Simulation summary

HfZrO4 (HZO) in Pc, Sr-on-Hf substitution, total magnetic moment 0 μB for q = 0 and 1 μB for q = -1 by DD-r²SCAN (remark: a lower electronic state was found; one charge is never the lowest (negative U); from an extrapolated curve; such barriers missed their lab check, and real ones can be far lower) => Marcus capture barrier (electron capture at charge 0) 0.16 eV
monoclinic HfO2 in P21/c, Si on Hf's site next to interstitial H, net spin 0 μB at charge +1 and 1 μB at charge 0 by HISS (remark: one charge is never the lowest (negative U); one vibration describes it poorly; other motions may carry the capture; the host also self-traps holes; from an extrapolated curve; such barriers missed their lab check, and real ones can be far lower) => Marcus capture barrier (hole capture at charge 0) 0.42 eV
4H-silicon carbide, C interstitial neighboring a P-on-C substitution, quasi-cubic (k) C site, total magnetic moment 0 μB for q = +3 and 1 μB for q = +2, metastable configuration for q = +3 by DFT-HSE06 (remark: it has rearranged away from the named sites; the pair isn't bound at some charges; the carrier changes its orbital on the way; one vibration describes it poorly; such barriers missed their lab check, and real ones can be far lower) => Marcus capture barrier (electron capture at charge +3) 1.40 eV, classical capture barrier from the configuration-coordinate curves (hole capture at charge +2) 0.10 eV, Marcus capture barrier (hole capture at charge +2) 0.05 eV
diamond cubic silicon, Si interstitial neighboring a substitutional Bi impurity, total magnetic moment 1 μB for q = +2 and 0 μB for q = +1, metastable configuration at q = +1 by DFT-HSE06 (remark: one charge is never the lowest (negative U); it has rearranged away from the named sites; the pair isn't bound at some charges; other motions may carry the capture; such barriers missed their lab check, and real ones can be far lower) => Marcus capture barrier (electron capture at charge +2) 0.22 eV